[r2SCAN+rVV10] amorphous SiO2 with a surface OH concentration of 4.1 × 10¹⁴ cm⁻², etch step (*O)2Si(OH)2 + H2O(g) → (*O)Si(OH)3 + *OH (H2O breaking the Si-O back bond), site with one Si atom initially bonded to four O atoms (1.60, 1.63, 1.64, 1.64 Å), 1.45 nm² surface cell (remark: one patch of a glass that a learned potential made; one site of one small amorphous model; the surface is metastable, as it has a lower form): Bader atomic charge of the reacting silicon atom in the transition-state structure = 3.33 e, Bader atomic charge of the reacting hydrogen atom in the transition-state structure = 0.67 e
[LAK on r2SCAN geometries] a-InGaZnO4, O atom (bonded to 1 In, 1 Ga and 1 Zn; to 1 In, 1 Ga and 2 Zn without the defect; 2.72 Å from the defect) at an O vacancy (charge 0; the missing O was bonded to 1 In, 1 Ga and 1 Zn; nearest metals In at 1.4 Å, Ga at 1.6 Å, Zn at 2.3 Å, Zn at 2.8 Å and Zn at 3.0 Å) (remark: such values missed their lab check; a learned potential made the glass): electric quadrupole coupling constant C_Q of the O-17 nucleus = 1.91 MHz
[r2SCAN+rVV10//rev-vdW-DF2] reaction Ru(CH3)Cp(CO)2* → Ru(CH2)Cp(CO)2* + H* on Ru(0001) (remark: this method puts whole depositions too far uphill): energy of reaction with all species adsorbed separately = -0.81 eV
[PBEsol] monoclinic HfO2 (P21/c), Br migration by the interstitial mechanism, path: the lowest for long-range travel within one plane, charge +1 (remark: a rival form or path lies close; not checked against measurements): ΔVm (> 0 if the migration barrier rises under compression) = 3.1 Å^3, slope of migration energy vs. tensile biaxial strain in the (001) plane = -181 meV/%, change in migration barrier per unit tensile strain, uniaxial stress along [100] = 6 meV/%
[transition-state theory on PBEsol with r2SCAN+rVV10's prefactor] a single Rh adatom at a close-packed step of Cu(100) (remark: the same calculation in r2SCAN+rVV10 missed its lab check on barriers; the adatom is metastable, as it's lower once it enters or rearranges the surface): hopping rate per path along the step edge, at its foot, at 25 °C = 18000 s⁻¹, hopping rate per path along the step edge, at its foot, at 100 °C = 840000 s⁻¹, hopping rate per path along the step edge, at its foot, at 250 °C = 6.6e+07 s⁻¹, hopping rate per path along the step edge, at its foot, at 400 °C = 7.4e+08 s⁻¹